{"compound": "fluorinated (-111) surface of monoclinic HfO2 with 18.3 F atoms per nm²", "system": "etch step HBr(g) → Br (on 1 Hf) + H (on 1 O), with the surface's Hf-F and Hf-F formed, and O-Hf and Hf-F parted (HBr splitting its H-Br bond, starting over Hf and O), 1.31 nm² cell", "method": "rev-vdW-DF2//r²SCAN+rVV10", "remark": "not checked against measurements; a higher saddle may lie on the way; the saddle covers only a later part of the step; the surface is metastable, as it has a lower form", "activation barrier (from the adsorbed state) [eV]": 1.02, "transition-state energy (relative to the separated reactants) [eV]": 0.78, "overall barrier (largest rise from any state to a later one) [eV]": 1.03}
{"compound": "2×1-reconstructed Si0.5Ge0.5(100) surface, one H per dimer atom", "system": "etch step (*Ge)SiF3 + HF(g) + H2O(g) → *GeH + H2O(g) + SiF4(g) (HF breaking the last Si-Ge back bond, with H2O as the proton's relay; once the site has reacted with 2 HF), at a site where one Si atom starts bonded to F at 1.58, F at 1.59, F at 1.59, Ge at 2.37 Å, 1.22 nm² cell", "method": "RPBE//r²SCAN+rVV10", "remark": "r2SCAN+rVV10 missed its lab check on barriers; a lower path may exist; one random arrangement of the alloy", "activation barrier (from the adsorbed state) [eV]": 1.28, "transition-state energy (relative to the separated reactants) [eV]": 1.10, "reverse barrier (from the adsorbed products) [eV]": 2.51}